1. CuCeNaTe3 in Cmcm, No. 63: r2SCAN+rVV10 shifted to the HSE06 gap refractive index at long wavelengths 3.15, electronic permittivity 9.95, refractive index at 589 nm 3.11, birefringence at long wavelengths 0.405, birefringence at 589 nm 0.055, onset of direct absorption at 1 per μm 1.40 eV
2. InPb2LiO6 in R3, No. 146: r2SCAN shifted to the HSE06 gap refractive index at long wavelengths 2.31, electronic permittivity 5.35, refractive index at 589 nm 2.65, birefringence at long wavelengths 0.069, birefringence at 589 nm 0.063, onset of direct absorption at 1 per μm 1.90 eV
3. HgKCsBr4 in P21/m, No. 11: r2SCAN+rVV10 shifted to the HSE06 gap refractive index at long wavelengths 1.80, electronic permittivity 3.26, refractive index at 589 nm 1.86, birefringence at long wavelengths 0.024, birefringence at 589 nm 0.020, Abbe number 18
4. MnBa2Si2O7 in P-421m, No. 113: r2SCAN+U shifted to the HSE06 gap refractive index at long wavelengths 1.69, electronic permittivity 2.87, refractive index at 589 nm 1.71, birefringence at long wavelengths 0.001, birefringence at 589 nm 0.001, Abbe number 56
5. NpCa3O6 in R-3, No. 148: r2SCAN shifted to the HSE06 gap refractive index at long wavelengths 1.87, electronic permittivity 3.51, refractive index at 589 nm 1.91, birefringence at long wavelengths 0.019, birefringence at 589 nm 0.020, Abbe number 37
6. CdNaKO2 in C2/m, No. 12: r2SCAN shifted to the HSE06 gap refractive index at long wavelengths 1.84, electronic permittivity 3.40, refractive index at 589 nm 2.00, birefringence at long wavelengths 0.141, birefringence at 589 nm 0.283, onset of direct absorption at 1 per μm 2.23 eV
7. ReTe2Cl12 in P-1, No. 2: r2SCAN+rVV10 shifted to the HSE06 gap refractive index at long wavelengths 2.11, electronic permittivity 4.45, refractive index at 589 nm 2.23, birefringence at long wavelengths 0.104, birefringence at 589 nm 0.148, onset of direct absorption at 1 per μm 2.64 eV
8. C28H32CdO9 in C2, No. 5: r2SCAN+rVV10 shifted to the HSE06 gap refractive index at long wavelengths 1.77, electronic permittivity 3.14, refractive index at 589 nm 1.83, birefringence at long wavelengths 0.317, birefringence at 589 nm 0.387, Abbe number 16
9. Tl2IF5 in P-1, No. 2: r2SCAN+rVV10 shifted to the HSE06 gap refractive index at long wavelengths 1.95, electronic permittivity 3.79, refractive index at 589 nm 2.02, birefringence at long wavelengths 0.208, birefringence at 589 nm 0.240, Abbe number 17
10. C2HAgN4O2 in P21/c, No. 14: r2SCAN+rVV10 shifted to the HSE06 gap refractive index at long wavelengths 1.97, electronic permittivity 3.87, refractive index at 589 nm 2.07, birefringence at long wavelengths 0.418, birefringence at 589 nm 0.486, Abbe number 9.4
11. PdBaP in P21/c, No. 14: r2SCAN+rVV10 shifted to the HSE06 gap refractive index at long wavelengths 4.59, electronic permittivity 21.1, refractive index at 589 nm 2.59, birefringence at long wavelengths 2.259, birefringence at 589 nm 1.340, onset of direct absorption at 1 per μm 0.82 eV
12. RuAmMgSrO6 in Pc, No. 7: r2SCAN shifted to the HSE06 gap refractive index at long wavelengths 2.57, electronic permittivity 6.58, refractive index at 589 nm 3.06, birefringence at long wavelengths 0.046, birefringence at 589 nm 0.442, onset of direct absorption at 1 per μm 1.58 eV
13. C12H14Br2N2O4Zn in P-1, No. 2: r2SCAN+rVV10 shifted to the HSE06 gap refractive index at long wavelengths 1.77, electronic permittivity 3.15, refractive index at 589 nm 1.82, birefringence at long wavelengths 0.100, birefringence at 589 nm 0.113, Abbe number 21
14. Na4SiSe4 in Pnma, No. 62: r2SCAN+rVV10 shifted to the HSE06 gap refractive index at long wavelengths 2.07, electronic permittivity 4.29, refractive index at 589 nm 2.17, birefringence at long wavelengths 0.006, birefringence at 589 nm 0.011, Abbe number 16
15. CoCaBaO4 in P21/m, No. 11: r2SCAN+U shifted to the HSE06 gap refractive index at long wavelengths 1.97, electronic permittivity 3.89, refractive index at 589 nm 2.06, birefringence at long wavelengths 0.097, birefringence at 589 nm 0.114, Abbe number 14
16. hexagonal perovskite Ta4Ba5O15: r2SCAN shifted to the HSE06 gap refractive index at long wavelengths 2.06, electronic permittivity 4.26, refractive index at 589 nm 2.11, birefringence at long wavelengths 0.079, birefringence at 589 nm 0.085, Abbe number 34